Computed values

crystal  case  method  remark  result
gaseous PtS2  name: platinum disulfide  CCSD(T)//ωB97X-D3(BJ)  not checked against measurements; a ground state's spin is unsure  adiabatic IP (cation undergoes rearrangement) 9.68 eV
hydroxylated tetragonal SrTiO3(001), SrO-ended, with 3.3 OH that bridge two Sr and 3.3 lattice OH per nm²  etch step *Sr + *OH + HCl(g) → *Sr-Cl + H2O(g) (HCl turning OH into H2O, with its Cl going to Sr), 1.21 nm² cell  ωB97M-V//r²SCAN+rVV10  not checked against measurements; a better way to the gas may need less; no saddle was found; the surface is metastable, as it has a lower form  overall energy barrier, desorption included (largest energy rise from any state to any later state) 1.17 eV